PBEsol gives a (210)-oriented surface of Ca3AlO [Pm-3m, #221] an electron work function of 2.81 eV.
r2SCAN predicts that a (210)-oriented surface of Mg2Pb [P4_2/mnm, #136] has a specific surface energy of 0.24 J m⁻².